Simulation summary

formula & case & functional & remark & result \\
\hline
t-Hf$_{0.5}$Zr$_{0.5}$O$_2$:Na (P42/nmc) with 6.25% Na on the cation sublattice and 4.69% charge-compensating V_O on the O sublattice & σ = 0, single SQS configuration, Hf$_{15}$Zr$_{15}$Na$_2$O$_{61}$ & HSE06 & not checked against measurements; the tetragonal cell is distorted, and is tetragonal only on average & calculated band gap (counting any defect levels) 5.56 eV \\
sphalerite-type Al$_{0.75}$Sc$_{0.25}$N with As on 2.08% of the anion positions & σ = 0, single SQS configuration, Al$_{36}$Sc$_{12}$N$_{47}$As & PBEsol & the same calculation in HSE06 missed its lab check & calculated band gap (counting any defect levels) 2.10 eV \\
TiO$_2$:B,F (rutile, 1 B_Ti + 1 F_O in 16 f.u.) & stress-free P1 structure, lowest-energy arrangement identified & DD-PBE0 on r2SCAN+rVV10 geometries & not checked against measurements; the rutile cell can't hold a distortion that may lower it & calculated band gap 3.26 eV \\
gallium-doped zinc blende ZnO, 12.5% of cation sites, with vacancy compensation on 6.25% of cation sites & σ = 0, single SQS configuration, Zn$_{39}$Ga$_6$O$_{48}$ & HSE06 on r2SCAN+rVV10 geometries & this method missed its lab check & calculated band gap (counting any defect levels) 2.33 eV \\
ZrO$_2$, polar orthorhombic Pca21 structure, O sublattice 1.56% vacant with no charge compensation & biaxially strained (+2%) (111) film, Zr$_{32}$O$_{63}$ cell, single-domain reversal with the polar and non-polar spacer layers swapping roles & HSE06 on r2SCAN+rVV10 geometries & - & calculated band gap (at the transition state) 2.24 eV \\
ZrO$_2$:Y,Si (P21/c monoclinic), Y on 12.5% and Si on 6.25% of cation sites, compensating vacancies on 3.12% of O sites & σ = 0, single SQS configuration, Zr$_{26}$Y$_4$Si$_2$O$_{62}$ & HSE06 & not checked against measurements; the monoclinic phase is strongly distorted & calculated band gap (counting any defect levels) 5.48 eV \\
Ca- and Nb-codoped o-HfO$_2$ (Pca2₁), Ca at 6.25% and Nb at 12.5% of the cation sublattice & σ = 0, single SQS configuration, Hf$_{26}$Nb$_4$Ca$_2$O$_{64}$ & HSE06 & not checked against measurements & calculated band gap (counting any defect levels) 4.71 eV \\
(Zn, Hf)-codoped w-GaN with Zn on 8.33% and Hf on 8.33% of cation sites & (0001) thin film, 0% epitaxial strain, one Ga$_{40}$Zn$_4$Hf$_4$N$_{48}$ SQS supercell, lowest unconstrained path found for ferroelectric switching of 48 f.u. & HSE06 on r2SCAN+rVV10 geometries & - & calculated band gap (at the transition state) 2.77 eV \\
perovskite CaTiO$_3$ with 2 Nd substituting for Ca and 1 Ca vacancy per 8 formula units & stress-free orthorhombic cell (Pmm2), most stable ordering examined & HSE06 on r2SCAN+rVV10 geometries & not checked against measurements; 4f levels left out & calculated band gap 4.03 eV \\
bilayer of GaSe-type GaInSe2 (Se-Ga-In-Se from the bottom) on SnSe2 in AbC AbbA stacking & stacking written from the bottom layer up, anion sites capitalized, lattice mismatch fully accommodated by strain & HSE06 on r2SCAN+rVV10 geometries & not checked against measurements & calculated band gap 1.12 eV \\
HfO$_2$:Sc (Pca2₁, 6.25% cation-site substitution, 1.56% of O sites vacant for charge balance) & (111) layer under equibiaxial strain of +1%, one Hf$_{30}$Sc$_2$O$_{63}$ special quasi-random cell, domain-wall-free switching through Pbcm with oxygen displaced across the cation layers & HSE06 on r2SCAN+rVV10 geometries & - & calculated band gap (at the transition state) 4.95 eV \\
Pbca-ZrO$_2$ (antipolar orthorhombic polymorph) & epitaxially strained to the (101) plane of the polar phase at 0% biaxial strain, in its own lowest-energy orientation & HSE06 on r2SCAN+rVV10 geometries & not checked against measurements & calculated band gap 5.45 eV \\
perovskite-phase CaTiO$_3$ with 1 gallium and 1 tantalum co-substituted for titanium in every 8 formula units & stress-free P1 structure, lowest-energy arrangement identified & DD-PBE0 on r2SCAN+rVV10 geometries & not checked against measurements & calculated band gap 4.01 eV \\
layered hexagonal (held flat) ZnO with Co on 4.17% of the cation sites & stress-free, one quasi-random Zn46Co2O48 cell & r2SCAN & the same calculation in HSE06 missed its lab check & calculated band gap (counting any defect levels) 0.24 eV \\
tetragonal (P42/nmc) HfO$_2$ co-doped with 12.5 at.% Sc and 6.25 at.% W (cation basis) & σ = 0, single SQS configuration, Hf$_{26}$Sc$_4$W$_2$O$_{64}$ & r2SCAN+rVV10 & not checked against measurements; the tetragonal cell is distorted, and is tetragonal only on average & calculated band gap (counting any defect levels) 3.35 eV \\
bilayer of SnSSe (S-Sn-Se from the bottom) in AbC AcB stacking & site letters run upward through the stack, cations lowercase and anions uppercase & HSE06 on r2SCAN+rVV10 geometries & not checked against measurements & calculated band gap 1.40 eV \\